Simulation summary

| compound | symmetry | system | theory | result |
|---|---|---|---|---|
| Sc3Zn9Al2 | C2/m | - | PBEsol | density of states within about 0.4 eV of the Fermi level 0.457 states/eV per atom |
| tetragonal HfTiNi<sub>2</sub>Cu<sub>2</sub>In<sub>2</sub> | P-4m2, #115 | neutral antisite Ti on the Hf sublattice, cell size N<sub>atoms</sub> = 32 | OFR2 | density of states within about 0.4 eV of the Fermi level 0.503 states/eV per atom |
| HfFe5B2 | Immm | neutral Fe vacancy (10-fold site), 24-atom cell | HSE06 | density of states within about 0.4 eV of the Fermi level 0.288 states/eV per atom; spin polarisation near the Fermi level 1.94 %; net spin moment of the cell 33.44 μB; largest spin moment on one atom 2.800 μB |
| trigonal Hf<sub>6</sub>NO | P-31c, #163 | - | r2SCAN+rVV10 | density of states within about 0.4 eV of the Fermi level 0.480 states/eV per atom |
| Zr3Pd2Zn7 | C2/m | - | r2SCAN+rVV10+SOC | density of states within about 0.4 eV of the Fermi level 0.793 states/eV per atom |
| hexagonal HfZrNbN<sub>3</sub> | P-6m2, #187 | - | HSE06 | density of states within about 0.4 eV of the Fermi level 0.155 states/eV per atom |
| hexagonal YbOs<sub>2</sub> | P6<sub>3</sub>/mmc, #194 | neutral missing Os atom (6-fold site), cell size N<sub>atoms</sub> = 36 | MS-PBEl | density of states within about 0.4 eV of the Fermi level 1.005 states/eV per atom |
| rhombohedral MoRuCoSi<sub>3</sub> | R3m, #160 | - | r²SCAN | density of states within about 0.4 eV of the Fermi level 0.335 states/eV per atom |
| rhombohedral Sc<sub>2</sub>Co<sub>3</sub>Pt | R-3m, #166 | - | LDA | density of states within about 0.4 eV of the Fermi level 1.121 states/eV per atom; spin polarisation near the Fermi level -27.38 %; largest spin moment on one atom 0.798 μB |
| orthorhombic PdAgO<sub>3</sub> | Cmmm, #65 | substitutional N impurity at the O site (3-fold site), on 1 of 18 sublattice sites | HSE06 | density of states within about 0.4 eV of the Fermi level 0.218 states/eV per atom |
| Pt4SSe5Te2 | P3m1 | P substituting for Se (site 1 of 5), 1 in 15 | HSE03 | density of states within about 0.4 eV of the Fermi level 0.195 states/eV per atom |
| Ni4GeSi3 | Cmc21 | Al substituting for Si (next to 6 Ni and 2 Si), 16.7% Al | r2SCAN+rVV10 | density of states within about 0.4 eV of the Fermi level 0.252 states/eV per atom |
| cubic Ti<sub>3</sub>Cu | Pm-3n, #223 | neutral B at an interstitial site, cell size N<sub>atoms</sub> = 32 | PBEsol | density of states within about 0.4 eV of the Fermi level 1.122 states/eV per atom |
| tetragonal La<sub>8</sub>SiSb<sub>5</sub> | I-4, #82 | neutral missing La atom (3-fold site), cell size N<sub>atoms</sub> = 28 | r2SCAN+SOC | density of states within about 0.4 eV of the Fermi level 0.786 states/eV per atom |
| monoclinic HfPTe | C2/m, #12 | neutral missing Te atom, cell size N<sub>atoms</sub> = 30 | PBEsol | density of states within about 0.4 eV of the Fermi level 0.246 states/eV per atom |
| orthorhombic Zr<sub>5</sub>Ru<sub>6</sub>Al | Immm, #71 | neutral missing Zr atom (site 3 of 3), cell size N<sub>atoms</sub> = 24 | HSE06 | density of states within about 0.4 eV of the Fermi level 0.404 states/eV per atom |